Simulation summary

tetragonal Cu-In-Al compound CuInAl (No. 129) by r²SCAN → average imaginary part of the interband relative permittivity (800–2500 nm) 25
tetragonal Pd-Cu-In compound Pd2CuIn (No. 139) by r²SCAN → average imaginary part of the interband relative permittivity (800–2500 nm) 13
orthorhombic Hf-Ga-Al compound HfGaAl (No. 74) by r²SCAN → average imaginary part of the interband relative permittivity (800–2500 nm) 37
orthorhombic W-Mo compound WMo (No. 74) by r²SCAN → average imaginary part of the interband relative permittivity (800–2500 nm) 22
orthorhombic Mg-Au-Sn compound Mg2Au8Sn (No. 71) by r²SCAN → average imaginary part of the interband relative permittivity (800–2500 nm) 55
Ti2Mo (I4/mmm) by r²SCAN → average imaginary part of the interband relative permittivity (800–2500 nm) 42
tetragonal La2Ir4GaAs3 (lanthanum iridium gallium arsenide) (No. 115) by r²SCAN → average imaginary part of the interband relative permittivity (800–2500 nm) 24
hexagonal Sc2Ir3Si (scandium iridium silicide) (No. 194) by r²SCAN → average imaginary part of the interband relative permittivity (800–2500 nm) 40
tetragonal Zr-Zn-In compound ZrZn2In (No. 123) by r²SCAN → average imaginary part of the interband relative permittivity (800–2500 nm) 19
monoclinic Ni3PtSi4 (nickel platinum silicide) (No. 6) by r²SCAN → average imaginary part of the interband relative permittivity (800–2500 nm) 18
monoclinic TiTeS (No. 11) by r²SCAN+rVV10 → average imaginary part of the interband relative permittivity (800–2500 nm) 21
orthorhombic Zr4PtC2 (zirconium platinum carbide) (No. 63) by r²SCAN → average imaginary part of the interband relative permittivity (800–2500 nm) 34
monoclinic YRh3P2 (yttrium rhodium phosphide) (No. 12) by r²SCAN → average imaginary part of the interband relative permittivity (800–2500 nm) 29
rhombohedral LaZrSb2 (lanthanum zirconium antimonide) (No. 166) by r²SCAN+rVV10 → average imaginary part of the interband relative permittivity (800–2500 nm) 11
tetragonal V-Cr-Mn compound V3Cr4Mn (No. 123) by r²SCAN → average imaginary part of the interband relative permittivity (800–2500 nm) 27
hexagonal La2NiPdP2 (lanthanum nickel palladium phosphide) (No. 187) by r²SCAN → average imaginary part of the interband relative permittivity (800–2500 nm) 12
LaB2C (R-3m) by r²SCAN → average imaginary part of the interband relative permittivity (800–2500 nm) 13
rhombohedral Ba-Mg-Ag compound Ba3Mg2Ag7 (No. 166) by r²SCAN → average imaginary part of the interband relative permittivity (800–2500 nm) 47
tetragonal Ti-Ga-Al compound Ti2Ga2Al (No. 83) by r²SCAN → average imaginary part of the interband relative permittivity (800–2500 nm) 31
BiNb3Te3 (P63/m) by r²SCAN+rVV10 → average imaginary part of the interband relative permittivity (800–2500 nm) 18
tetragonal Zr-Pt-Ga compound ZrPt6Ga (No. 123) by r²SCAN → average imaginary part of the interband relative permittivity (800–2500 nm) 25
tetragonal Hf-Ru-Au compound Hf5Ru4Au (No. 123) by r²SCAN → average imaginary part of the interband relative permittivity (800–2500 nm) 33
hexagonal Mg3AuGa3Ge2 (magnesium gold gallium germanide) (No. 189) by r²SCAN → average imaginary part of the interband relative permittivity (800–2500 nm) 29
Ba3Rh2Sn4 (C2/m) by r²SCAN → average imaginary part of the interband relative permittivity (800–2500 nm) 23
NaRhBi (P4/nmm) by r²SCAN → average imaginary part of the interband relative permittivity (800–2500 nm) 16
orthorhombic Pd-Au-Bi compound Pd6Au5Bi (No. 71) by r²SCAN → average imaginary part of the interband relative permittivity (800–2500 nm) 44
monoclinic Rh-Cu-Al compound Rh2CuAl8 (No. 12) by r²SCAN → average imaginary part of the interband relative permittivity (800–2500 nm) 40
monoclinic Mg2GaAs (magnesium gallium arsenide) (No. 8) by r²SCAN → average imaginary part of the interband relative permittivity (800–2500 nm) 7.5
tetragonal ScAl2Ge (scandium aluminum germanide) (No. 139) by r²SCAN → average imaginary part of the interband relative permittivity (800–2500 nm) 32
tetragonal Sc-Ti-Au-Al compound ScTiAu4Al2 (No. 123) by r²SCAN → average imaginary part of the interband relative permittivity (800–2500 nm) 30
orthorhombic Y2AlSb (yttrium aluminum antimonide) (No. 38) by r²SCAN+rVV10 → average imaginary part of the interband relative permittivity (800–2500 nm) 19
rhombohedral LaZrAs2 (lanthanum zirconium arsenide) (No. 166) by r²SCAN → average imaginary part of the interband relative permittivity (800–2500 nm) 7.5